Calculated properties

## ZrOsP in Pnma
r2SCAN results
400–700 nm absorption cross section per volume of a sphere in water in the small-particle limit: 10 μm²/μm³
700–1350 nm absorption cross section per volume of a sphere in water in the small-particle limit: 3.0 μm²/μm³

## NaMgIn(SO4)3 in R3c
r2SCAN results
In 5s electron count per atom (filled states): 0.5
indium 5s band centre (filled states only, valence band top at zero): -7.70 eV
In 5p electron count per atom (filled states): 0.8
indium 5p band centre (filled states only, valence band top at zero): -6.18 eV
S 3p electron count per atom (filled states): 1.2
sulfur 3p band centre (filled states only, valence band top at zero): -6.19 eV

## C20H16MnN6O10 in P-1
r²SCAN+rVV10 results
calculated energy gap: 1.70 eV

## Ba2PbWO6 in C2/m
r2SCAN results
E_hull: 62 meV/atom
cohesive energy Ec: 5.74 eV per atom
density ρ: 7.83 g/cm3
formation energy E_f calculated with spin–orbit coupling (SOC): -2.511 eV per atom

## TiRh3 in P63/mmc
r2SCAN results
400–700 nm absorption cross section per volume of a sphere in water in the small-particle limit: 5.5 μm²/μm³
700–1350 nm absorption cross section per volume of a sphere in water in the small-particle limit: 3.2 μm²/μm³

## BaSrTi2OSe2F2 in I4mm
r2SCAN results
heat of formation: -2.78 eV per atom

## Cs4FeO4 in P21/c
r²SCAN+U results
zz component of the Fe electric-field-gradient tensor in its principal axis system: 2.10 ×10²¹ V/m²
Fe-site field-gradient asymmetry parameter: 0.43

## MnCu4In in P63mc
r2SCAN results
Mn 3d electron count per atom (filled states): 5.5
DOS-weighted average of E − EF over occupied Mn 3d states: -3.55 eV
Cu 3d electron count per atom (filled states): 9.8
DOS-weighted average of E − EF over occupied Cu 3d states: -3.15 eV
In 5s electron count per atom (filled states): 1.3
DOS-weighted average of E − EF over occupied In 5s states: -6.40 eV